{"formula": "GaIn2N3", "sg": "#156", "case": "Cd on the Ga site (site 1 of 2), 1 in every 6 substituted", "xc": "DFT (LDA)", "remark": "doubtful", "total spin moment m_s of the cell [μB]": 0.400, "maximum local spin moment [μB]": 0.041}
{"formula": "CoHfNiSi2", "sg": "#12", "case": "Au on the Co site, 1 in every 6 substituted", "xc": "DFT-PBEsol", "remark": "doubtful", "total spin moment m_s of the cell [μB]": 1.792}
{"formula": "ordered In0.5Ga0.5S", "sg": "#187", "case": "Cd on the In site, Cd doping level: 25%", "xc": "DFT (LDA)", "remark": "doubtful", "total spin moment m_s of the cell [μB]": 0.156, "maximum local spin moment [μB]": 0.033}
{"formula": "ordered Hf0.5Zr0.5O2", "sg": "#113", "case": "neutral Zr vacancy, 24-atom supercell", "xc": "DFT (LDA)", "remark": "doubtful: the moment doesn't fit the electron count, so bands are partly filled on this k-mesh", "total spin moment m_s of the cell [μB]": 2.458, "maximum local spin moment [μB]": 0.630}
{"formula": "GaIn5Se6", "case": "neutral In vacancy (site 4 of 5) in a sheet, 36-atom supercell", "xc": "DFT-PBEsol", "remark": "doubtful: the moment doesn't fit the electron count, so bands are partly filled on this k-mesh", "total spin moment m_s of the cell [μB]": 0.714, "maximum local spin moment [μB]": 0.130}
{"formula": "orthorhombic BaI2", "sg": "Pnma", "case": "Se substituting for I (3-fold site), 6.25% Se", "xc": "DFT-PBE", "total spin moment m_s of the cell [μB]": 0.998, "maximum local spin moment [μB]": 0.413}
{"formula": "ilmenite-type ZnGeO3", "sg": "R-3", "case": "Ag substituting for Zn, 1 in 8", "xc": "DFT-PBE", "total spin moment m_s of the cell [μB]": 1, "maximum local spin moment [μB]": 0.419}
{"formula": "Mo4SSe3Te4", "sg": "#156", "case": "I on the Te site (site 3 of 4), 1 in every 12 substituted", "xc": "DFT (LDA)", "remark": "doubtful", "total spin moment m_s of the cell [μB]": 0.000, "maximum local spin moment [μB]": 0.000}
{"formula": "CaClF", "sg": "#194", "case": "neutral Ca vacancy, 24-atom supercell", "xc": "DFT-PBE", "remark": "doubtful", "total spin moment m_s of the cell [μB]": 2, "maximum local spin moment [μB]": 0.203}
{"formula": "C2CoN2S2", "sg": "#12", "case": "neutral C-on-S antisite, 28-atom supercell", "xc": "DFT-PBE", "total spin moment m_s of the cell [μB]": 4, "maximum local spin moment [μB]": 1.449}
{"formula": "MgN4Si2Zn", "sg": "#7", "case": "C on the N site (site 4 of 4), 1 in every 16 substituted", "xc": "DFT-r2SCAN", "total spin moment m_s of the cell [μB]": 1, "maximum local spin moment [μB]": 0.367}
{"formula": "orthorhombic lead hafnium oxide", "sg": "#55", "case": "In on the Pb site (4-fold site), 1 in every 8 substituted", "xc": "r2SCAN+rVV10", "remark": "doubtful", "total spin moment m_s of the cell [μB]": 1}
{"formula": "CaSO4 (anhydrous calcium sulfate)", "sg": "#31", "case": "neutral S vacancy, 24-atom supercell", "xc": "DFT-PBEsol", "total spin moment m_s of the cell [μB]": 6, "maximum local spin moment [μB]": 1.581}
{"formula": "Al2GaIn3P6", "sg": "#156", "case": "neutral In vacancy (site 1 of 3), 36-atom supercell", "xc": "PBEsol+D3(BJ)", "remark": "doubtful", "total spin moment m_s of the cell [μB]": 0.177, "maximum local spin moment [μB]": 0.013}
{"formula": "MgCdZnO3", "sg": "P3m1", "case": "neutral Cd vacancy, 24-atom cell", "xc": "PBE+D3(BJ)", "total spin moment m_s of the cell [μB]": 2, "maximum local spin moment [μB]": 0.294}
{"formula": "ordered Ge0.5Si2.5N4", "sg": "#82", "case": "neutral N vacancy (next to 1 Ge and 2 Si), 28-atom supercell", "xc": "r2SCAN+rVV10", "total spin moment m_s of the cell [μB]": 1, "maximum local spin moment [μB]": 0.176}